DFT results

## PbSnSSe in P2/m, neutral Se-on-Sn antisite (next to 4 S and 2 Se), 32-atom cell
HSE06 results
calculated gap between filled and empty levels: 0.000 eV

## lonsdaleite Si, Mn_Si, 1-in-72 replacement
PBEsol results
calculated gap between filled and empty levels: 0.000 eV

## Ga2Al5Sb7 in I-4m2, neutral Sb vacancy (site 1 of 4), 28-atom cell
HSE06 results
calculated gap between filled and empty levels: 0.000 eV

## 2H-CrS2, neutral V_S, supercell of 24 atoms
r²SCAN-L results
remark: doubtful
calculated gap between filled and empty levels: 0.000 eV

## In5GaAs3Sb3 in Pmm2
HSE06 results
calculated gap between filled and empty levels: 0.090 eV

## orthorhombic CuGeO3, Te_Cu, 1-in-8 replacement
HSE06+D3(BJ) results
remark: not the ground state
calculated gap between filled and empty levels: 0.573 eV
net spin moment of the cell: 7 μB
largest spin moment on one atom: 0.790 μB

## Zr2TiVS8 in P-3m1
r²SCANh results
remark: doubtful
calculated gap between filled and empty levels: 0.189 eV

## In2GaAs2Sb in Pmm2, neutral V_As (site 1 of 4), supercell of 24 atoms
PBEsol results
calculated gap between filled and empty levels: 0.000 eV